DFT results

HSE06 gives an aluminum-for-silicon substitution neighboring a vanadium-for-silicon substitution in 4H-silicon carbide (4H polytype, charge -1, spin 1/2, on the hexagonal site of Si and the quasi-cubic site of Si, about Cs symmetry, nucleus: Si with 4 C at 1.84 to 1.90 Å, 3.11 Å from the atom with the most spin, mean of 2 alike) (remark: the isotropic part lacks core polarization) an isotropic part of the ²⁹Si hyperfine tensor of -26.6 MHz and an anisotropic HF interaction constant b for ²⁹Si (defined by A∥ = a + 2b) of -1.64 MHz.
r²SCAN on r²SCAN+rVV10 geometries predicts that a surface Hf atom (bonded to 5 O and F, and to Cl of the adsorbate; 3.2 Å below the adsorbate-free surface's top heavy atom) beside reacted HCl (split into Cl (on Hf) and H (on O)) on F-terminated amorphous HfO2 (6.7 F nm⁻²) (coverage 0.84 per nm²) (remark: one small patch, and a learned potential made the glass; the surface is metastable, as it has a lower form; other products may be lower) has a ground-state partial charge on Hf from Bader analysis of 2.64 e and a final-state Bader charge of Hf, including the core-hole charge of 2.75 e.
ωB97M-V/SMD//B3LYP-D4 predicts that the Ge-O bond-breaking step for Ge (cluster model Ge(GeH3)3-OH) reacting with HCl in water (3 further explicit waters, etchant at 1 mol/L, its parts already together, direct path with no adduct) (remark: this method missed its lab check; the change with temperature is unreliable; a deeper minimum may come first, from which it would be higher) has a Gibbs energy of activation at 80 °C taken as the largest increase from the reactants or any preceding minimum of 34.3 kJ mol⁻¹ and a lg(k/s⁻¹) per bond from Eyring theory at 80 °C and c(preassociated etchant) = 1 mol/L of 7.8.
PBEsol ΔSCF on r²SCAN+rVV10 geometries predicts that a C atom (in CH2; bonded to 2 H, and to 3 Cu of the surface) of the adsorbed product of the step Me* → CH2* + H* (earlier: Me is adsorbed alone) on clean Cu(111) surface (coverage 1.14 per nm²) (remark: not checked against measurements; the product may have lower forms) has a work-function-corrected C 1s binding energy shift vs. C with 4 bonded H neighbours in CH4 vapour (Φ of the adsorbate-free surface added) of -3.06 eV.